First-principles data

compound; functional; remark; result
hexagonal Mg(101̄0) on top of tetragonal Pd₄Se(001); r2SCAN+rVV10; -; "work of separation 3.35 J/m²; shortest distance across 2.44 Å; contact potential -1.17 eV"
P-3m1 PtSe2(0001) on C2/m Zn2V2O7(021); r2SCAN+rVV10; this method failed a lab check: work of separation; work of separation 0.262 J/m²